Computed values

H_i in low-density a-InGaZnO$_4$ (ρ = 4.75 g/cm³), mean over sites / HSE06 (relaxed in HSE06) (remark: a learned potential made the glass; not checked against measurements; some of its traps are shallow in r2SCAN, and may ionise in a larger cell) / reaction energy ΔE for converting the hydride to OH beside two trapped electrons in the -1 charge state -0.59 eV